When TiMo3Se2Te6 (space group P3m1, trigonal) is calculated with LDA, the electronic DOS in a window of about ±0.4 eV centered on the Fermi energy is 0.281 states/eV per atom. We ran rev-vdW-DF2 on Nb3S2Te4 (space group P3m1, trigonal) and found that its formation energy from the elements is -0.64 eV atom⁻¹. When PbSrPBr (space group R3m, rhombohedral) is calculated with vdW-DF-cx, the theoretical smallest direct gap is 1.488 eV. We ran PBEsol on Cs2HfClBr5 (space group I4mm) and found that its formation energy from the elements is -1.88 eV atom⁻¹. We ran AK13 on PbGe2SSe2 (space group Imm2, orthorhombic) (at p = 2 GPa) and found that its median energy of optical transitions is 2.947 eV. When CaPS3 (space group R-3, rhombohedral) (ε_[1-100] = +3%, uniaxial) is calculated with r2SCAN+D3(BJ), the volume per atom is 23.7 Å3/atom. We ran PET-MAD-S 1.6 (machine-learned potential) on TaAgZn6 (space group P4/mmm, tetragonal) and found that its polycrystalline shear modulus in the Voigt-Reuss-Hill approximation is 33.77 GPa, its Young's modulus E in the Hill approximation is 91.49 GPa, its single-crystal elastic constant C11 is 146.2 GPa, its single-crystal elastic constant C12 is 68.14 GPa, its single-crystal elastic constant C13 is 98.48 GPa and its single-crystal elastic constant C33 is 120.6 GPa. When CrGaB2O6 (space group R-3, rhombohedral) (ε_[0001] = +1.5%, uniaxial) is calculated with AK13, the largest local spin magnetic moment μ_spin is 2.961 μ_B. We ran PBEsol+DMFT on FePt3Ni8 (space group P2/m, monoclinic) and found that its theoretical band-gap energy is 0.00 eV. When MnNi2 (space group Cm, monoclinic) is calculated with SevenNet-0 (machine-learned potential), the formation energy from the elements is -0.07 eV atom⁻¹. We ran r2SCAN on CaAg2O4 (space group I41/a, tetragonal) and found that its formation energy from the elements is -1.16 eV atom⁻¹. We ran r2SCAN on Mg4CdHgTe6 (space group P1) and found that its effective mass of electrons is 0.19 m₀. We ran r2SCAN on In2Ga3As3Sb2 (space group R3m, rhombohedral) and found that its formation energy from the elements is -0.29 eV atom⁻¹. We ran TASK on CS14 (space group R-3m, rhombohedral) and found that its theoretical band-gap energy is 3.38 eV. We ran r2SCAN+rVV10 on Hf3PdO (space group Cmcm, orthorhombic) (remark: doubtful: it includes the strain energy of another functional's geometry) and found that its formation energy from the elements is -1.45 eV atom⁻¹. We ran DD-RSH-CAM on BeCdSiO4 (space group I-4) and found that its theoretical band-gap energy is 6.74 eV. We ran PBEsol on MnRu2Li (space group R-3m, rhombohedral) and found that its unit cell dimension a is 4.063 Å, its unit-cell parameter c is 9.933 Å, its density ρ is 9.263 g cm⁻³, its mean nearest-neighbor separation is 2.483 Å, its smallest first-neighbour distance of manganese is 2.482 Å and its maximum distance from Mn to its first-shell neighbors is 2.488 Å. We ran PBEsol on FeTi2Te4 (space group C2/m) and found that its density ρ is 7.456 g cm⁻³, its mean nearest-neighbor separation is 2.606 Å, its unit cell dimension a is 13.70 Å, its cell parameter along the b axis is 3.781 Å, its unit-cell parameter c is 6.385 Å and its conventional-cell β is 116.9 degrees. When NaTiSe4 (space group P21/c) (+3% biaxial strain in the (010) plane) is calculated with HSE06, the theoretical band-gap energy is 1.85 eV. When TlSe-type InGaTe2 (ε_[100] = +1%, uniaxial) is calculated with r2SCAN, the unit-cell parameter c is 6.775 Å, the density ρ is 5.879 g cm⁻³, the mean nearest-neighbor separation is 2.837 Å, the smallest first-neighbour distance of tellurium is 2.653 Å, the maximum distance from Te to its first-shell neighbors is 2.653 Å and the avg. transverse strain εT is -0.251 %. We ran HSE06 on half-Heusler VCoSb (↑↑↓↓) and found that its largest local spin magnetic moment μ_spin is 1.738 μ_B. We ran HSE06 on RhGe2 (space group Fm-3m, cubic) and found that its electronic DOS in a window of about ±0.2 eV centered on the Fermi energy is 0.310 states/eV per atom and its Fermi-surface average of vF is 9.522 10⁵ m/s. We ran r2SCAN on Ba3Zn2Sn4 (space group C2/m) (-1% biaxial strain in the (001) plane) and found that its electronic DOS in a window of about ±0.2 eV centered on the Fermi energy is 0.262 states/eV per atom, its energy difference ΔE with respect to the unstrained lattice is 1.959 meV/atom and its mean biaxial stress (tension positive) is -0.950 GPa. When Fe2PdNi5 (space group Pbam) (+0.5% biaxial strain in the (001) plane) is calculated with MACE-MPA-0 (machine-learned potential), the energy difference ΔE with respect to the unstrained lattice is 0.458 meV/atom and the mean biaxial stress (tension positive) is 1.227 GPa. When ScMoN2 (space group R-3m, rhombohedral) is calculated with r2SCAN+rVV10, the electronic DOS in a window of about ±0.2 eV centered on the Fermi energy is 0.354 states/eV per atom and the Fermi-surface average of vF is 5.395 10⁵ m/s. When CsAuS2O8 (space group P-1, triclinic) is calculated with SOGGA11-X, the theoretical band-gap energy is 5.83 eV. We ran r2SCAN on IrSn2 (space group Fm-3m, cubic) (+1.5% equibiaxial strain in (110), other strain components zero) and found that its electronic DOS in a window of about ±0.2 eV centered on the Fermi energy is 0.429 states/eV per atom, its Fermi-surface average of vF is 7.697 10⁵ m/s, its energy difference ΔE with respect to the unstrained lattice is 7.854 meV/atom and its mean biaxial stress (tension positive) is 3.867 GPa. We ran HSE06 on MoSn3Se8 (space group P3m1, trigonal) (using the MoSn3S8 cell parameters) (remark: doubtful) and found that its electronic DOS in a window of about ±0.4 eV centered on the Fermi energy is 0.124 states/eV per atom. We ran MS-PBEl on SrCuBi (space group P-6m2, hexagonal) and found that its theoretical band-gap energy is 0.00 eV. When BaZn2 (space group C2/c, monoclinic) is calculated with BEEF-vdW, the electronic DOS in a window of about ±0.4 eV centered on the Fermi energy is 0.781 states/eV per atom. We ran LDA (VWN) on NaHTe (space group P4/nmm, tetragonal) and found that its effective mass of electrons is 0.35 m₀. When Pd2AsTe3 (space group P-3m1, trigonal) is calculated with PBEsol, the minimum optical phonon frequency ω_min at the Γ point (imaginary modes negative) is 69.65 1/cm.